Calculated properties

formula & symmetry & system & functional & remark & result & experiment \\
\hline
lead cadmium sulfide PbCd$_{3}$S$_{4}$ & Cm, No. 8 & - & DD-r2SCANH & - & computed widest band gap in the vicinity of the Fermi level 2.588 eV; computed ε(lowest unoccupied) − ε(highest occupied) 2.588 eV & - \\
Li6P2Te3Se5 & P1 & - & PET-OMat-S (machine-learned potential) & - & mean atomic volume 26.0 Å³ per atom & - \\
RuCo3Cu4Au & Imm2 & - & hybrid DFT (HSE06) & - & density of states within about 0.4 eV of the Fermi energy 0.339 states/eV per atom; spin polarisation in the vicinity of the Fermi level -38.01 %; highest spin magnetic moment among all atomic sites 2.336 μB & - \\
A15 V3Pd & Pm-3n & - & HSE12 & - & density of states within about 0.4 eV of the Fermi energy 0.765 states/eV per atom & - \\
CsKNa2Te2 & P21/m & - & MACE-MPA-0 (machine-learned potential) & - & bulk modulus B 16 GPa & - \\
TiFe2Si & Fm-3m & (110) surface, 8.0 Å film & r2SCAN+rVV10 & - & E$_{vac}$ − E$_{F}$ 4.44 eV & - \\
orthorhombic ErMnO$_{3}$ & - & - & TASK & - & net magnetic moment μ 1.39 μB/atom & - \\
Al$_{2}$BAs$_{3}$(100) & I-4m2, No. 119 & thickness t = 9.4 Å & DFT (PBEsol) & - & specific surface energy 0.77 J/m2 & - \\
zinc titanium oxide Zn$_{2}$TiO$_{4}$ & P4$_{3}$22, No. 95 & - & DD-RSH-CAM & - & computed widest band gap in the vicinity of the Fermi level 5.832 eV; computed ε(lowest unoccupied) − ε(highest occupied) 5.832 eV & Zn2TiO4 (cubic inverse spinel, Fd-3m): optical gap 3.44 eV (direct Tauc plot, phase assigned within multiphase powder, diffuse reflectance Tauc plot) \\
Ta5Mo4 & I4/mmm & (100) surface, 9.6 Å film & r2SCAN+SOC & - & density of states within about 0.2 eV of the Fermi energy 0.900 states/eV per atom & - \\
vanadium rhenium molybdenum sulfide V$_{2}$ReMoS$_{8}$ & Pmm2, No. 25 & neutral antisite Mo on the vanadium sublattice (site 1 of 2), 24-atom simulation cell, with respect to the elemental phases & r2SCAN+rVV10 & - & E$_{f}$ 0.01 eV & - \\
B2 PdCu & Pm-3m, No. 221 & Hf-on-Cu substitution, doped with 6.25% hafnium & vdW-DF3-opt1 & doubtful: the average over energy may be far from the value at the Fermi level itself, and can even change the other way & density of states within about 0.4 eV of the Fermi energy 0.502 states/eV per atom & - \\
LN-type ZnSnO$_{3}$ & - & Ru-on-Sn substitution, 1 in every 8 substituted & DFT (r2SCAN) & doubtful: two programs disagree under PBEsol & highest spin magnetic moment among all atomic sites 1.294 μB & - \\
tantalum niobium nitride TaNbN$_{2}$ & Imm2, No. 44 & (100) slab, thickness t = 7.2 Å & hybrid DFT (HSE06) & - & computed band gap 0.00 eV & - \\
HfPt2NiSi4 & Pm & Al substituting for Si (next to 2 Ni), 1 in 16 & DFT (PBEsol) & - & density of states within about 0.4 eV of the Fermi energy 0.364 states/eV per atom & - \\
IrIn3 & Cmcm & (001) surface, 8.7 Å film & DFT (r2SCAN) & - & density of states within about 0.2 eV of the Fermi energy 0.451 states/eV per atom & - \\